- (110)-oriented tetragonal V3CoNi2 surface [P4/mmm], 8.9 Å slab: HSE06 (remark: doubtful: it includes the strain energy of another functional's geometry) surface energy 2.92 J/m²
- hexagonal Hf3Zr3FeSn2 [P-62m]: r²SCAN density of states within about 0.4 eV of the Fermi level 0.865 states/eV per atom, energy of mixing from Zr6FeSn2 and Hf6FeSn2 in the P-62m structure 35.71 meV/atom
- MgGeO3, (110) surface slab, ~8 Å thick, outermost O replaced by S: HISS electron affinity 4.71 eV
- VRu3, (111) surface slab, with a thickness of about 9 Å: PBEsol density of states within about 0.2 eV of the Fermi level 1.012 states/eV per atom
- WMoSe2Te2 [P-3m1], V substituting for W, 1 in 6: HSE06 computed widest gap near the Fermi level 0.539 eV, computed gap between filled and empty levels 0.000 eV
- Ni4MnFe3 [I4/mmm]: mBEEF net moment 1.79 μB per atom
- tetragonal Cu3AsS4, Li incorporated on the As sublattice (Li_{As}), 1 out of 4: PBEsol density of states within about 0.4 eV of the Fermi level 0.484 states/eV per atom
- (11-20)-oriented rhombohedral InGa4P4As surface [R3m], 5.9 Å slab: PBEsol surface energy 0.81 J/m²
- ScRhSi3 [Cmmm], Pt substituting for Rh, 25% Pt: r²SCAN lattice constant a 3.954 Å, lattice constant b 21.44 Å, lattice constant c 3.917 Å, mean distance from the doped site to its 5 nearest neighbours 2.367 Å, change in volume per atom 0.550 %
- (110)-oriented tetragonal CrRu5Si4 surface [P4/mmm], 8.2 Å slab: HSE06 (remark: not the ground state) work function 4.76 eV
- Ba2ThAg2Se5 [C2/m]: PBEsol transverse speed of sound in a polycrystal 1.700 km/s, elastic Debye temperature 187.1 K
- tetragonal MgSc2Al9 [P4/mmm], neutral Al-on-Sc antisite defect (Al_{Sc}), 48-site supercell, all Δμ = 0 relative to the elemental phases: PET-MAD-S 1.6 (machine-learned potential) defect formation energy 2.24 eV
- 2H-WS2, neutral W vacancy (V_{W}), 24 atoms per supercell: r²SCAN+D3(BJ) computed gap between filled and empty levels 0.000 eV
- (10-10)-oriented hexagonal YAgAl surface [P-62m], 12.4 Å slab: r²SCAN+SOC density of states within about 0.2 eV of the Fermi level 0.668 states/eV per atom
- (11-20)-oriented trigonal Ba2Zn2O2SeTe surface [P3m1], 4.2 Å slab: HSE06 mean distance to the nearest neighbour 2.134 Å, distance between the film's outermost nuclei 2.823 Å, shortest distance between two atoms 1.834 Å
- Li3PS4 [Pmn21], Br substituting for S (site 2 of 3), 1 in 16: MACE-MPA-0 (machine-learned potential) substitution energy 0.20 eV